When HfSiC2 (space group #156) is calculated with PBE, the volume is 13.3 Å³/atom.